Computed values

[HSE06 hybrid DFT] GaP, Cd atom occupying a Ga lattice site neighboring a vacant P site (CdGa–VP), charge +1, spin 1/2, about Cs symmetry, nucleus: Ga with 4 P at 2.36 to 2.39 Å, 3.68 Å from the atom with the most spin, mean of 2 alike, the lower in isotropic coupling's size of 2 such (remark: this charge is never the stable one): spin density integrated over the atom's Voronoi cell = 0.006 electrons, s-projected spin magnetization within the atom's PAW sphere = 0.001 electrons, p-orbital spin population in the atom's PAW sphere = 0.004 electrons, d-projected spin magnetization within the atom's PAW sphere = 0.002 electrons
[DD-PBE0 on HSE06 geometries] zinc-blende Si0.5Ge0.5 (F-43m), Au atom occupying a Si lattice site (AuSi), an ordered alloy, charge 0, spin 1/2, about Cs symmetry, nucleus: Si with 4 Ge at 2.40 to 2.42 Å, 4.5 Å from the atom with the most spin, mean of 2 alike (remark: not the lowest state that a search found; the ground state is unsure; sensitive to the k-mesh): spin density integrated over the atom's Voronoi cell = 0.013 electrons
[PBEsol on HSE06 geometries] 4H-SiC, S atom occupying a C lattice site neighboring a vanadium atom occupying a Si lattice site, 4H polytype, charge +1, spin 1, on the quasi-cubic site of C and the quasi-cubic site of Si, about C3v symmetry, nucleus: V with 4 C at 1.98 to 2.48 Å and 1 S at 2.31 Å, part of the defect and with the most spin: spin density integrated over the atom's Voronoi cell = 1.557 electrons
[DD-PBE0 on HSE06 geometries] diamond cubic Si (Fd-3m), Ge on Si's site next to Te on Si's site, charge +1, spin 1/2, about C3v symmetry, nucleus: Ge with 3 Si at 2.37 to 2.38 Å and 1 Te at 2.73 Å, part of the defect and with the most spin (remark: probably depends on the cell's size; sensitive to the k-mesh): spin density integrated over the atom's Voronoi cell = 0.083 electrons
[PBEsol on HSE06 geometries] monoclinic ZrO2 (P21/c), La on Zr's site next to interstitial H, charge -1, spin 1/2, about C1 symmetry, nucleus: La with 7 O at 2.26 to 2.46 Å, part of the defect, 3.61 Å from the atom with the most spin (remark: this charge is never the stable one): spin density integrated over the atom's Voronoi cell = 0.008 electrons
[PBEsol on HSE06 geometries] alpha-Al2O3, Mg atom occupying an Al lattice site neighboring an Y atom occupying an Al lattice site (MgAl–YAl), charge +1, spin 1, about C1 symmetry, nucleus: Y with 8 O at 2.07 to 3.04 Å, part of the defect, 3.11 Å from the atom with the most spin: spin density integrated over the atom's Voronoi cell = 0.016 electrons
[r²SCAN on HSE06 geometries] bixbyite In2O3 (Ia-3), C on O's site next to F on O's site, charge 0, spin 1/2, about C1 symmetry, nucleus: F with 2 In at 2.16 to 2.19 Å, part of the defect, 3.0 Å from the atom with the most spin (remark: this charge is never the stable one): spin density integrated over the atom's Voronoi cell = 0.005 electrons
[HSE06 hybrid DFT] cubic Y2O3, F atom occupying an O lattice site neighboring a Hf atom occupying an Y lattice site (FO–HfY), charge -1, spin 1/2, on the Y site with 6 O at a mean 2.28 Å, about C1 symmetry, nucleus: F with 3 Y at 2.26 to 2.38 Å, part of the defect, 2.32 Å from the atom with the most spin: spin density integrated over the atom's Voronoi cell = 0.004 electrons, p-orbital spin population in the atom's PAW sphere = 0.001 electrons
[PBEsol on HSE06 geometries] hexagonal La2O3, Si atom occupying a La lattice site neighboring a native O interstitial (Si_{La}–O_{i}), charge 0, spin 1/2, about C1 symmetry, nucleus: La with 7 O at 2.37 to 2.72 Å, 2.49 Å from the atom with the most spin (remark: this charge is never the stable one): spin density integrated over the atom's Voronoi cell = 0.022 electrons
[DD-PBE0 on HSE06 geometries] monoclinic HfO2, S atom occupying an O lattice site neighboring F in an interstitial position (S_{O}–F_{i}), charge 0, spin 1/2, on the O site with 3 Hf at a mean 2.08 Å, about C1 symmetry, nucleus: Hf with 7 O at 2.04 to 2.24 Å, 4.08 Å from the atom with the most spin (remark: this charge is never the stable one): spin density integrated over the atom's Voronoi cell = 0.007 electrons
[DD-PBE0 on HSE06 geometries] Si2N2O (Cmc21), Cr on Si's site, charge -2, spin 2, about C1 symmetry, nucleus: Si with 1 O at 1.65 Å and 3 N at 1.65 to 1.76 Å, 3.22 Å from the atom with the most spin: spin density integrated over the atom's Voronoi cell = 0.009 electrons
[r²SCAN on HSE06 geometries] cubic C (Fd-3m), substitutional Be impurity neighboring a substitutional O impurity (BeC–OC), charge -1, spin 1/2, about Cs symmetry, nucleus: C with 4 C at 1.49 to 1.55 Å, 1.49 Å from the atom with the most spin: spin density integrated over the atom's Voronoi cell = -0.009 electrons